DFT results

Within harmonic transition-state theory on RPBE//rev-vdW-DF2, *N2H4 → *NH2NH + *H on Mo(110) predosed with chlorine to 8.9 atoms nm⁻² (surface cell area 1.12 nm²) (remark: the barrier may be too high, as the path starts above the reactants' lowest state; the layer rearranges into a higher form than its reference, and a lower one may exist) is found to have a log10 of the unblocked reaction probability per gas-surface encounter at 300 °C (no blocking by the layer) of -21.6. the reaction Ru(EtCp)(dmpd)* → Ru(EtCp)* + dmpd* on Ru(0001) precovered with 10.1 H per nm² (1.59 nm² cell, dmpd: 2,4-dimethylpentadienyl) was studied in harmonic transition-state theory on RPBE//rev-vdW-DF2 (remark: the search may have missed a lower arrangement of the layer; any barrier to entering the layer is left out; only an estimate, as no saddle converged; may be too fast, as any rise to the separated fragments isn't counted; further bonds break past the saddle), where its log10 of the unblocked reaction probability per gas-surface encounter at 300 °C (no blocking by the layer) equals -19.6.